DFT results

SrPtSi (P2_13, cubic) was studied in PBE, where its magnetic moment equals 0.00 μB per atom.

Gd3Zr2B10 (P6/mmm, hexagonal) was studied in PBE, where its atomic volume equals 11.5 A^3/atom.

In2MoO4 (C2/c, monoclinic) was studied in PBE, where its magnetic moment equals 0.00 μB per atom.

Ca3Mg3Sb4 (R-3m) was studied in HSE06, where its calculated bandgap equals 0.80 eV.

Rb2TaBr4F2 (C2/m, monoclinic) was studied in r2SCAN+rVV10, where its E_form equals -2.14 eV atom⁻¹.

VBO3 (C2/c) was studied in PBE, where its calculated smallest direct gap equals 0.24 eV.

LiV4O5 (P-1) was studied in r2SCAN+U, where its largest local moment equals 2.11 μB, its spontaneous magnetization equals 0.00 T and its magnetic energy difference ΔE = E_other − EFM (lowest-energy other order) equals -263 meV per magnetic atom.

Within the learned potential PET-OMATPES, at its own relaxed structure and not DFT's, Lu12Ni7 (Im-3) is found to have a mean atomic volume of the MLFF-optimized structure of 20.99 A^3/atom, a MLIP formation energy (MLIP-relaxed structures) of -0.323 eV atom⁻¹ and a machine-learned force field energy above the hull of competing phases at MLFF-optimised geometries of 67 meV per atom.